Calculated properties

Ti adsorbed on free-standing monolayer 1T-SnSe₂ / HSE06 (remark: the same atoms are lower as another defect; such sites, shapes and spins missed their lab check) / z(Ti) − z(outer atomic plane), charge state q = +1 0.50 angstrom / Bader partial charge on the Ti atom, cell charge +1 1.54 e
an adatom of Ti on free-standing monolayer 1T-HfS2 / HSE06 (remark: such sites, shapes and spins missed their lab check) / z(Ti) − z(outer atomic plane), charge state q = +1 0.99 angstrom / Bader partial charge on the Ti atom, cell charge +1 1.32 e / total magnetic moment (spin only) in charge state 0 2 Bohr magnetons / Ti–S bond length to the nearest neighbor (q = 0) 2.35 angstrom / z(Ti) − z(outer atomic plane), charge state q = 0 0.93 angstrom / Bader partial charge on the Ti atom, cell charge 0 1.29 e